DFT results

When La2Mg3Ag9 (#21) is calculated with DFT (r2SCAN), the ρ_calc is 7.62 g cm⁻³, the energy relative to competing phases is -6 meV/atom, the atomization energy per atom is 3.03 eV per atom and the total DOS at the Fermi energy is 0.45 per eV per atom.

When Rh6CuAl5 (#65) is calculated with DFT (r2SCAN), the ρ_calc is 8.63 g cm⁻³, the energy relative to competing phases is -13 meV/atom, the atomization energy per atom is 5.55 eV per atom and the total DOS at the Fermi energy is 0.24 per eV per atom.

We ran DFT (r2SCAN) on ScSF (Cmcm) and found that its ρ_calc is 3.13 g cm⁻³, its energy relative to competing phases is 48 meV/atom and its atomization energy per atom is 5.68 eV per atom.

When Ir3Zn (#44) is calculated with DFT (PBEsol), the ρ_calc is 19.21 g cm⁻³, the energy relative to competing phases is 5 meV/atom and the total DOS at the Fermi energy is 0.46 per eV per atom.

We ran r2SCAN+rVV10 on K2ZnTe2 (Ibam) and found that its ρ_calc is 3.80 g cm⁻³, its energy relative to competing phases is -50 meV/atom and its atomization energy per atom is 2.73 eV per atom.

When Li2CdZnP2 (R3m) is calculated with DFT (r2SCAN), the ρ_calc is 4.09 g cm⁻³, the energy relative to competing phases is 17 meV/atom and the atomization energy per atom is 2.68 eV per atom.

When Fe3GaSi2 (#164) is calculated with DFT (r2SCAN), the ρ_calc is 7.68 g cm⁻³, the energy relative to competing phases is 111 meV/atom, the atomization energy per atom is 4.47 eV per atom and the total DOS at the Fermi energy is 0.38 per eV per atom.

We ran DFT (r2SCAN) on SmAu2Zn9 (#141) and found that its ρ_calc is 9.71 g cm⁻³, its energy relative to competing phases is -15 meV/atom and its total DOS at the Fermi energy is 0.24 per eV per atom.

We ran r2SCAN+rVV10 on Ba2InTaO6 (Fm-3m) and found that its ρ_calc is 7.79 g cm⁻³, its energy relative to competing phases is -78 meV/atom and its atomization energy per atom is 6.28 eV per atom.

We ran r2SCAN+rVV10 on Mg2Ag3 (#139) and found that its ρ_calc is 7.05 g cm⁻³, its energy relative to competing phases is 12 meV/atom, its atomization energy per atom is 2.78 eV per atom and its total DOS at the Fermi energy is 0.27 per eV per atom.

We ran DFT (PBEsol) on mullite-type Bi2Ga4O9 and found that its ρ_calc is 7.15 g cm⁻³ and its energy relative to competing phases is -10 meV/atom.

When NiGa2Se4 (#5) is calculated with DFT (r2SCAN), the ρ_calc is 5.12 g cm⁻³ and the atomization energy per atom is 3.49 eV per atom.

When NdMg2Ga4 (#71) is calculated with DFT (r2SCAN), the ρ_calc is 5.29 g cm⁻³, the energy relative to competing phases is 5 meV/atom and the total DOS at the Fermi energy is 0.35 per eV per atom.

We ran DFT (r2SCAN) on α-NaFeO2-type SrHfN2 (R-3m) (no spin) and found that its ρ_calc is 8.56 g cm⁻³ and its atomization energy per atom is 6.03 eV per atom.

We ran r2SCAN+rVV10 on ordered Mg0.2Zn0.8Se (#82) and found that its ρ_calc is 4.88 g cm⁻³, its energy relative to competing phases is 12 meV/atom and its atomization energy per atom is 3.14 eV per atom.

When BaSrLa8Si6O26 (#143) is calculated with DFT (r2SCAN), the ρ_calc is 5.32 g cm⁻³, the energy relative to competing phases is 1 meV/atom and the atomization energy per atom is 6.82 eV per atom.

We ran DFT (r2SCAN) on Ca3MoO6 (R-3) and found that its ρ_calc is 3.76 g cm⁻³, its energy relative to competing phases is -1 meV/atom and its atomization energy per atom is 5.83 eV per atom.

When InAl2P3 (Cc) is calculated with DFT (r2SCAN), the ρ_calc is 3.28 g cm⁻³, the energy relative to competing phases is 3 meV/atom and the atomization energy per atom is 3.91 eV per atom.

We ran r2SCAN+rVV10 on Pb2TeCl2 (P-3m1) and found that its ρ_calc is 6.58 g cm⁻³, its energy relative to competing phases is 58 meV/atom and its atomization energy per atom is 3.28 eV per atom.

We ran DFT (PBEsol) on B2 nickel monoaluminide and found that its ρ_calc is 6.07 g cm⁻³, its energy relative to competing phases is -55 meV/atom and its total DOS at the Fermi energy is 0.40 per eV per atom. In the lab, NiAl (Pm-3m) shows a density of 5.9 g/cm³ (298 K).

We ran r2SCAN+U on FeAlTiO5 (C2/m) and found that its ρ_calc is 4.02 g cm⁻³ and its energy relative to competing phases is 59 meV/atom.

When ScZr2Sn (Cmcm) is calculated with DFT (r2SCAN), the ρ_calc is 6.03 g cm⁻³, the energy relative to competing phases is 10 meV/atom, the atomization energy per atom is 5.13 eV per atom and the total DOS at the Fermi energy is 0.43 per eV per atom.

We ran DFT (r2SCAN) on TiCrAs2 (P-3m1) and found that its ρ_calc is 6.06 g cm⁻³, its energy relative to competing phases is 5 meV/atom, its atomization energy per atom is 4.20 eV per atom and its total DOS at the Fermi energy is 0.44 per eV per atom.

When 6H-BaTcO3 (#194) is calculated with DFT (r2SCAN), the ρ_calc is 6.93 g cm⁻³, the energy relative to competing phases is -73 meV/atom and the atomization energy per atom is 5.77 eV per atom.